Computed values

the reaction RuCl2(CO)3* → RuCl(CO)3* + Cl* on Ru/Si-terminated CsCl-type RuSi(110) precovered with 6.2 CH3 per nm², 0.97 nm² cell by rev-vdW-DF2 (remark: the barrier may be too high, as the path starts above the reactants' lowest state; the saddle has no imaginary mode on a rigid slab; the surface itself rearranges; the layer rearranges into a higher form than its reference, and a lower one may exist) => Ru-Cl bond length in the transition state (breaking bond) 2.95 Å, q$_{ads}$(TS), net Bader charge -1.38 e, ΔZPE‡ (forward) -0.01 eV